At the r2SCAN+U level, MnPO4·H2O (space group C2/c) (at 300 K) shows a median v$_{g}$ (heat carriers, lowest-κ direction) of 1.9 km s⁻¹ and a median heat-carrier lifetime in the least thermally conductive direction of 7.8 ps.